When MgSiN2 (No. 26) is calculated with DFT (r2SCAN), the high-frequency dielectric constant is 4.12, the min ω_opt(Γ) is 208 cm⁻¹ and the top of the phonon spectrum at Γ with the LO–TO correction applied is 1048 cm⁻¹.
We ran HSEsol on KYSnS4 (potassium yttrium tin sulfide) (No. 2) and found that its high-frequency dielectric constant is 4.52, its min ω_opt(Γ) is 64 cm⁻¹ and its top of the phonon spectrum at Γ with the LO–TO correction applied is 345 cm⁻¹.
We ran PBE0 on NaScTi2O6 (sodium scandium titanium oxide) (No. 146) and found that its high-frequency dielectric constant is 4.33, its min ω_opt(Γ) is 168 cm⁻¹ and its top of the phonon spectrum at Γ with the LO–TO correction applied is 829 cm⁻¹.
We ran HSE06, on the structure from r2SCAN+U on PuWO6 (plutonium tungsten oxide) (No. 148) and found that its high-frequency dielectric constant is 6.68.
We ran hybrid DFT (HSE06) on CeHf7O16 (cerium hafnium oxide) (No. 1) and found that its high-frequency dielectric constant is 4.57, its min ω_opt(Γ) is 95 cm⁻¹ and its top of the phonon spectrum at Γ with the LO–TO correction applied is 778 cm⁻¹.
We ran DFT (r2SCAN) on TlPb2InSe4 (thallium lead indium selenide) (No. 65) and found that its high-frequency dielectric constant is 14.06, its minimum optical vibrational frequency is 32 cm⁻¹, its top of the phonon spectrum at Γ with the LO–TO correction applied is 169 cm⁻¹, its greatest of the three principal refractive indices is 3.88 and its mean Born effective charge Z* of indium is 4.53 e.
We ran DFT (PBEsol) on tetragonal beta-Bi2O3 and found that its high-frequency dielectric constant is 6.72, its min ω_opt(Γ) is 27 cm⁻¹, its top of the phonon spectrum at Γ with the LO–TO correction applied is 610 cm⁻¹, its width of the negative-permittivity region between 30 and 330 cm⁻¹ is 18 cm⁻¹ and its lowest polar phonon frequency is 53 cm⁻¹.
When CaMgMn2O4 (Pmn21) is calculated with HSE06, on the structure from r2SCAN, the high-frequency dielectric constant is 3.41.
When Ba2AgBiTi4O12 (Amm2) is calculated with r2SCANh, the high-frequency dielectric constant is 5.09, the min ω_opt(Γ) is 59 cm⁻¹ and the top of the phonon spectrum at Γ with the LO–TO correction applied is 843 cm⁻¹.
In experiments on AlSb (F-43m), the electronic permittivity is 10.24 (300 K). When AlSb (aluminum antimonide) is calculated with HSEsol, the high-frequency dielectric constant is 9.98, the min ω_opt(Γ) is 323 cm⁻¹ and the top of the phonon spectrum at Γ with the LO–TO correction applied is 343 cm⁻¹.
When LaCdGaTiO6 (No. 7) is calculated with r2SCANh, the high-frequency dielectric constant is 4.91, the min ω_opt(Γ) is 83 cm⁻¹ and the top of the phonon spectrum at Γ with the LO–TO correction applied is 773 cm⁻¹.
When Zn10Si9P16Te4 (I-4) is calculated with r2SCANh, the high-frequency dielectric constant is 9.21, the min ω_opt(Γ) is 71 cm⁻¹ and the top of the phonon spectrum at Γ with the LO–TO correction applied is 505 cm⁻¹.
We ran hybrid DFT (HSE06) on GdB3O6 (No. 2) and found that its high-frequency dielectric constant is 2.72, its min ω_opt(Γ) is 71 cm⁻¹ and its top of the phonon spectrum at Γ with the LO–TO correction applied is 1591 cm⁻¹.
When dittmarite-type KMgPO4·H2O is calculated with DFT (r2SCAN), the high-frequency dielectric constant is 2.43, the min ω_opt(Γ) is 83 cm⁻¹, the top of the phonon spectrum at Γ with the LO–TO correction applied is 3602 cm⁻¹ and the mean wavenumber of the polar vibrational modes is 137 cm⁻¹.
We ran DFT (r2SCAN) on BeSiP2 (I-42d) and found that its high-frequency dielectric constant is 8.68, its min ω_opt(Γ) is 198 cm⁻¹, its top of the phonon spectrum at Γ with the LO–TO correction applied is 617 cm⁻¹ and its mean wavenumber of the polar vibrational modes is 469 cm⁻¹.
When ordered Zr0.875Ti0.125NbO3N (No. 1) is calculated with hybrid DFT (HSE06), the high-frequency dielectric constant is 6.56, the min ω_opt(Γ) is 82 cm⁻¹ and the top of the phonon spectrum at Γ with the LO–TO correction applied is 856 cm⁻¹.